- ScAuAl4Ge2 (R-3m): DFT (r2SCAN) absolute value of the nuclear quadrupole coupling constant of gold 116 MHz, Au NQR frequency ν_NQR (highest line) 57.8 MHz
- 3R-GaSe, selenium vacancy defect (v_Se), 3a (0, 0, 0.48): hybrid DFT (HSE06) (remark: further charges may be stable) PL band width W(300 K) for hole capture by the -1 state 0.36 eV
- La3Co4Sn4 (I-43m): r2SCAN with spin–orbit coupling magnetocrystalline anisotropy energy per unit volume -0.34 MJ/m³, anisotropy energy E_ani -0.13 meV per magnetic atom
- ZnGa4As4S (R3m): DFT (r2SCAN) hole-polaron mass m_pol 0.55 m_e
- NiAs(10-11) (P63/mmc)/ZrGeTe4(010) (Cmc21) interface: r2SCAN+rVV10 shortest nearest-neighbour distance across the interface 2.45 Å
- Sr4Nb2O9 (P63/m), titanium atom occupying a niobium lattice site (Ti_Nb), under the most favorable growth conditions for the defect: r2SCAN with HSE06 band edges (remark: further charges may be stable) formation energy E_f of the defect with charge +1 for a Fermi level at the top of the valence band 0.30 eV, formation energy E_f of the defect with charge 0 for a Fermi level at the top of the valence band 1.75 eV, formation energy E_f of the defect with charge -1 for a Fermi level at the top of the valence band 3.12 eV
- Na2CaHgF6 (R3): DFT (r2SCAN) absolute value of the nuclear quadrupole coupling constant of mercury 58.2 MHz, Hg NQR frequency ν_NQR (highest line) 29.1 MHz
- BaSbO2Cl (Cmcm), tin atom occupying an antimony lattice site (Sn_Sb), under the most favorable growth conditions for the defect: r2SCAN with HSE06 band edges formation energy for E_F in the middle of the band gap 0.51 eV
- BaLaZnNbO6 (P1): DFT (r2SCAN) 1D u_rms(Ba) at 298 K 0.075 Å, 1D u_rms(La) at 298 K 0.089 Å, 1D u_rms(Zn) at 298 K 0.078 Å, 1D u_rms(Nb) at 298 K 0.063 Å, 1D u_rms(O) at 298 K 0.095 Å
- BaAg5(11-21) (P6/mmm)/GeO2(10-10) (P3121) interface: r2SCAN+rVV10 (remark: this method failed a lab check: work of separation) ideal work of separation (W_sep) 1.46 J m⁻²
- Sr5P3F (P63/mcm), negative charge carriers (e⁻): HSE06 with spin–orbit coupling thermopower at 600 K for a doping level of 1e+18 cm⁻³ -670 μV K⁻¹, thermopower at 600 K for a doping level of 1e+19 cm⁻³ -472 μV K⁻¹, thermopower at 600 K for a doping level of 1e+20 cm⁻³ -275 μV K⁻¹, thermopower at 600 K for a doping level of 1e+21 cm⁻³ -93 μV K⁻¹
- CaBi2F12 (P-1), hole carriers: HSE06 with spin–orbit coupling (remark: The holes are so heavy that they may hop rather than move in bands, which the calculation assumes) maximum PF/τ at 300 K 6.2 ×10¹⁰ W/(m K² s), maximum PF/τ at 600 K 6.5 ×10¹⁰ W/(m K² s), maximum PF/τ at 900 K 6.0 ×10¹⁰ W/(m K² s)
- Li3IrF7 (Cm): DFT (r2SCAN) magnitude of the spin contribution to the iridium magnetic moment in the presence of SOC 0.09 μ_B, net spin moment with SOC 0.18 μB per formula unit
- SmAu2Si2 (I4/mmm), gold-197 Mössbauer spectra: DFT (r2SCAN) electric quadrupole splitting at the gold nucleus -1.27 mm/s, V_zz(Au) -11.9 ×10²¹ V/m², EFG asymmetry parameter η at the Au site 0.00
- La5Ir2 (C2/c): DFT (r2SCAN) V_zz(Ir) 28.0 ×10²¹ V/m², EFG asymmetry parameter η at the Ir site 0.59, absolute value of the nuclear quadrupole coupling constant of iridium 552 MHz, Ir NQR frequency ν_NQR (highest line) 292 MHz
- Ti2FeGa2 (I41/amd): r2SCAN with spin–orbit coupling magnetocrystalline anisotropy energy per unit volume -0.0087 MJ/m³, anisotropy energy E_ani -0.0041 meV per magnetic atom
- Sc5IrAu2 (Pbam), 197Au Mössbauer spectrum: DFT (r2SCAN) electric quadrupole splitting at the gold nucleus -3.44 mm/s, V_zz(Au) -30.3 ×10²¹ V/m², EFG asymmetry parameter η at the Au site 0.67
- Ca2RhIrZn (Imm2): DFT (r2SCAN) Curie temperature 95 K
- TlNiPtO4 (Imma): DFT (r2SCAN) Curie temperature 65 K, magnetic transition temperature (MFA) 87 K, Curie–Weiss temperature 87 K, bandwidth of the spin-wave dispersion 47 meV
- Ni(111) on LiTaO3(11−20) (lithium niobate structure): r2SCAN+rVV10 with HSE06 band edges φ_Bn 1.48 eV
- AuPO4 (I-4), gold-197 Mössbauer spectra: DFT (r2SCAN) electric quadrupole splitting at the gold nucleus -0.44 mm/s, V_zz(Au) -4.13 ×10²¹ V/m², EFG asymmetry parameter η at the Au site 0.00
- amorphous Sb21Se65Te14: r2SCAN+rVV10 average CN 2.255
- TaFe2Ni9 (P4/mmm): r2SCAN with spin–orbit coupling magnetocrystalline anisotropy energy per unit volume -0.80 MJ/m³, anisotropy energy E_ani -0.11 meV per magnetic atom
- CrRh6Ir2 (C2/m), iridium-193 Mössbauer spectra: DFT (r2SCAN) electric quadrupole splitting at the iridium nucleus -0.33 mm/s, V_zz(Ir) -1.97 ×10²¹ V/m², EFG asymmetry parameter η at the Ir site 0.71